Within HSE12s, Pd₄In₃ (R-3) is found to have a density of states within about 0.4 eV of the Fermi level of 0.283 states/eV per atom.
Within SOGGA, Ru₄Rh₂NiAl₇ (C2/m) (at 9 gigapascals) is found to have a density of states within about 0.4 eV of the Fermi level of 0.322 states/eV per atom.